Calculated properties

According to the study of a defect (r2SCAN, along one configuration coordinate), N on O's site in Na2TlVO4 [I-42m] has a Huang–Rhys parameter S of the defect center of 14.4.
At the r2SCAN+rVV10 level, Ge2Se3S [I212121] shows a D_calc of 4.52 g cm⁻³, a decomposition energy ΔE_d (compound minus competing phases) of 20 meV atom⁻¹ and a cohesive energy per atom of 3.51 eV atom⁻¹.
At the r²SCAN level, Au2Rh3Th [Cmmm, No. 65] shows a ΔH_f of -0.44 eV atom⁻¹.
According to HSEsol, InMg11Se8S4 [P1, No. 1] (no spin) has a ΔH_f of -1.35 eV atom⁻¹.
According to r²SCAN, Al13Ta2Hf2NaSi [P4/nmm, No. 129] has an atomic volume of 16.8 Å3/atom.
According to r2SCAN+rVV10, a (010)-oriented SnPb3Te4 surface [Pmm2, No. 25] has a surface energy σ of 0.35 J m⁻².
At the r²SCAN level, PdMg [P4/mmm, No. 123] shows a D_calc of 6.93 g cm⁻³, a cohesive energy per atom of 3.62 eV atom⁻¹ and a Fermi-level density of states of 0.323 per eV per atom.
According to HSE06, Ga2Ge2O7 [P21/c, No. 14] has a calculated bandgap energy of 4.56 eV.
At the r²SCAN level, Mn4FeCo3 [Immm] shows a ΔH_f of -0.17 eV atom⁻¹.
At the r2SCAN+rVV10 level, Al13MgNaTe20 [P1, No. 1] shows a modulus of rigidity (G) of 16 GPa and a Young's modulus (Y) of 39 GPa.
According to r2SCAN+rVV10, a (0001)-oriented Pt3Ba2Ge3 surface [P63/mcm, No. 193] (remark: may be polar) has a surface energy σ of 0.86 J m⁻².
According to r2SCAN+rVV10, BaSrZrWO4N2 [Cc] has an atomic volume of 14.4 Å3/atom.